## Cu3POSe3 (space group Cm, #8), H_i
DD-RSH-CAM results
(-/+) level relative to the valence band maximum: 1.14 eV
(-/+) level's depth below the conduction band minimum: 0.58 eV

## c-silicon, Gd_Si
HSE06 hybrid DFT results
remark: 4f levels left out
(0/+) level relative to the valence band maximum: 0.42 eV
(0/+) level's depth below the conduction band minimum: 0.73 eV
(-/0) level relative to the valence band maximum: 0.58 eV
(-/0) level's depth below the conduction band minimum: 0.57 eV

## In2AlSb3 (space group I-4m2, #119), H_i
HSE06 hybrid DFT results
(-/+) level relative to the valence band maximum: 0.51 eV
(-/+) level's depth below the conduction band minimum: 0.43 eV

## double perovskite barium indium niobate, W_Nb
r2SCAN with HSE06 band edges results
(0/+) level relative to the valence band maximum: 4.14 eV
(0/+) level's depth below the conduction band minimum: 0.98 eV
(-/0) level relative to the valence band maximum: 4.59 eV
(-/0) level's depth below the conduction band minimum: 0.53 eV

## Ca5Bi3F (space group I4/mcm, #140), F_Bi, site multiplicity 8, Wyckoff letter h, frac. coords 0.34 0.84 0
DD-RSH-CAM results
remark: further charges may be stable
(0/2+) level relative to the valence band maximum: 0.26 eV
(0/2+) level's depth below the conduction band minimum: 0.15 eV

## indium(III) fluoride (space group R-3c, #167), Cu_i
r2SCAN with HSE06 band edges results
remark: further charges may be stable
(2+/3+) level relative to the valence band maximum: 0.88 eV

## AgVO3·H2O (space group Pnma), O vacancy, site 4c at 0.45 0.25 0.84
DD-RSH-CAM results
(+/2+) level relative to the valence band maximum: 1.21 eV

## BeGeAs2 (space group I-42d), Ge on As's site
DD-RSH-CAM results
(-/0) level relative to the valence band maximum: 0.23 eV
(-/0) level's depth below the conduction band minimum: 1.06 eV

## ordered CuInTe0.5S1.5 (space group C2, #5), Sn_In
HSE06 hybrid DFT results
remark: further charges may be stable
(-/+) level relative to the valence band maximum: 0.89 eV
(-/+) level's depth below the conduction band minimum: 0.15 eV

## Cu2CdSnTe4 (space group I-42m, #121), Cr_Sn
HSE06 hybrid DFT results
(-/0) level relative to the valence band maximum: 0.22 eV
(-/0) level's depth below the conduction band minimum: 0.48 eV

## O66.67Zr33.33 glass, Co_i, site average
r2SCAN meta-GGA results
remark: the same calculation in HSE06 failed its lab check; a learned potential made the glass
(2+/4+) level relative to the valence band maximum: 0.65 eV

## YCuTe2 (space group P3m1, #156), Vac_Te, Wyck. 1b, frac. coords. 1/3 2/3 0.75
HSE06 hybrid DFT results
remark: further charges may be stable
(0/2+) level relative to the valence band maximum: 0.24 eV
(0/2+) level's depth below the conduction band minimum: 0.89 eV

## ordered W0.5Mo0.5S2 (space group Amm2, #38), Mo_i
HSE06 hybrid DFT results
(+/2+) level relative to the valence band maximum: 0.52 eV
(+/2+) level's depth below the conduction band minimum: 1.01 eV

## Sr4Ta2O9 (space group P6_3/m, #176), W_Ta
HSE06 hybrid DFT results
(3-/2-) level relative to the valence band maximum: 5.66 eV
(3-/2-) level's depth below the conduction band minimum: 0.23 eV